formula & space group & theory & shear modulus (Hill average) [GPa] & Young's modulus (Hill average) [GPa] & highest zone-centre vibration of the computed cell [cm⁻¹] & energy of mixing from CaOCl and CaOBr in the C2/m structure [meV/atom] & Poisson's ratio (Hill average) \\
\hline
Ca$_2$O$_2$BrCl & #12 & rVV10 & 11.81 & 31.42 & 809.1 & -0.743 & 0.331 \\